PBEsol predicts that a Ti dopant on an In site (next to 3 As and 1 P) in monoclinic Ga3In4P3As4 (Cm) (1 out of 12) (remark: doubtful: the moment doesn't fit the electron count, so bands are partly filled on this k-mesh) has a total spin magnetic moment of the cell of 0.778 μB and a largest on-site spin moment of 0.537 μB.
GAM predicts that a neutral F vacancy (site 1 of 3) in triclinic RhRb3F6 (P-1) (supercell size: 30 atoms) has a total spin magnetic moment of the cell of 1 μB and a largest on-site spin moment of 0.741 μB.
LDA predicts that a Bi dopant on a S site in chalcopyrite AlAgS2 (1 out of 16) has a total spin magnetic moment of the cell of 1 μB and a largest on-site spin moment of 0.567 μB.
HSE06 predicts that Rh substituting for In in InN (F-43m) (1 in 16) (remark: doubtful) has a total spin magnetic moment of the cell of 0.250 μB and a largest on-site spin moment of 0.191 μB.
r²SCAN+rVV10 gives a Pb dopant on a Li site in orthorhombic Ti2ScLiO6 (Pmc21) (1 out of 4) a total spin magnetic moment of the cell of 1 μB and a largest on-site spin moment of 0.131 μB.
MS-B86bl predicts that a neutral Sb vacancy in rhombohedral Al7P4Sb3 (R3) (supercell size: 42 atoms) has a total spin magnetic moment of the cell of 0.995 μB and a largest on-site spin moment of 0.079 μB.
r²SCAN predicts that a Rh dopant on a Be site in beta-BeO (1 out of 16) has a total spin magnetic moment of the cell of 3 μB.
r²SCAN gives a neutral O vacancy (3-fold site) in orthorhombic CoAuNa4O5 (Cmcm) (supercell size: 44 atoms) a total spin magnetic moment of the cell of 14 μB and a largest on-site spin moment of 2.808 μB.
rev-vdW-DF2 gives a neutral Zn vacancy (site 5 of 7) in monoclinic ordered Mg0.125Zn0.875O (Cm) (supercell size: 32 atoms) (remark: doubtful: the moment doesn't fit the electron count, so bands are partly filled on this k-mesh) a total spin magnetic moment of the cell of 1.751 μB and a largest on-site spin moment of 0.333 μB.
GAM gives Ag substituting for Mg in MgCd3Po4 (I-42m) (1 in 4) (remark: doubtful) a total spin magnetic moment of the cell of 0.468 μB and a largest on-site spin moment of 0.042 μB.
mTASK predicts that P substituting for O (next to 3 Li and 3 Nb) in Li3NbO4 (I-43m) (1 in 16) has a total spin magnetic moment of the cell of 1 μB and a largest on-site spin moment of 0.357 μB.
r²SCAN predicts that As substituting for S in Ag2Al2STe3 (C2) (1 in 4) has a total spin magnetic moment of the cell of 1 μB and a largest on-site spin moment of 0.236 μB.
PBEsol predicts that V substituting for Si (site 1 of 2) in B3Si (Imma) (1 in 8) has a total spin magnetic moment of the cell of 1 μB and a largest on-site spin moment of 0.672 μB.
Hartree-Fock predicts that Sn substituting for Fe (site 2 of 2) in angelellite (Fe4As2O11) (P-1) (1 in 8) (remark: not the ground state) has a total spin magnetic moment of the cell of 34 μB.
HSE06 predicts that neutral Pt on the vanadium site in a sheet of V2PtTe6 (supercell size: 27 atoms) (remark: doubtful) has a total spin magnetic moment of the cell of 7.035 μB.
r²SCAN+rVV10 gives a Cd dopant on a Ga site (site 2 of 2) in triclinic GaSH (P1) (1 out of 8) (remark: doubtful: the cell isn't fully relaxed) a total spin magnetic moment of the cell of 1 μB and a largest on-site spin moment of 0.105 μB.
PBEsol predicts that a Te dopant on a Nb site in T-NbYO4 (25% Te-doped) has a total spin magnetic moment of the cell of 1 μB.
HSE06+SOC predicts that a neutral Li vacancy in cubic YLiCs2I6 (Fm-3m) (supercell size: 40 atoms) (remark: doubtful) has a total spin magnetic moment of the cell of 0.946 μB.
PBEsol gives S substituting for Cl in Na2CoF2Cl2 (C2/m) (1 in 8) a total spin magnetic moment of the cell of 12.99 μB and a largest on-site spin moment of 2.631 μB.
PBEsol predicts that a Zn dopant on a Mn site in phi-Al10Mn3 (1 out of 6) (remark: doubtful) has a total spin magnetic moment of the cell of 3.852 μB.
vdW-DF gives Re substituting for V in scheelite-type ScVO4 (I41/a) (1 in 8) a total spin magnetic moment of the cell of 1.996 μB and a largest on-site spin moment of 1.151 μB.
BEEF-vdW gives Sb substituting for Po (site 1 of 3) in Tl2Po (P3) (11.1% Sb) (remark: doubtful) a total spin magnetic moment of the cell of 0.004 μB and a largest on-site spin moment of 0.000 μB.
r²SCAN+D3(BJ) gives a S dopant on a N site in orthorhombic C3N (Cmmm) (25% S-doped) a total spin magnetic moment of the cell of 0.979 μB and a largest on-site spin moment of 0.388 μB.
PBEsol predicts that a Mo dopant on an Ag site in chalcopyrite InAgTe2 (25% Mo-doped) (remark: doubtful) has a total spin magnetic moment of the cell of 0.210 μB and a largest on-site spin moment of 0.126 μB.